compound & case & method & remark & (+/0) charge transition level above the VBM [eV] & (+/0) charge transition level below the CBM [eV] \\
\hline
corundum-type Ga$_2$O$_3$ & gadolinium incorporated on the gallium sublattice (GdGa) & HSE & a charge may not be stable; the host's gap may be too narrow; 4f levels left out & 0.49 & 4.14 \\